First-principles data

crystal	space group	system	functional	remark	vacancy trapping energy of interstitial chlorine neglecting zero-point energy (positive when trapping is favorable) [eV]	energy released when the vacancy captures an interstitial Cl atom (positive if exothermic, with r²SCAN zero-point correction) [eV]
titanium aluminide	P4/mmm	Cl at a vacancy trap on the Ti sublattice, 4 Ti and 4 Al around Cl, with one Al hop giving V_Al + Al_Ti	RPBE on rescaled r2SCAN geometries	not checked against measurements; run without spin, though r2SCAN would give the crystal moments	2.43	2.46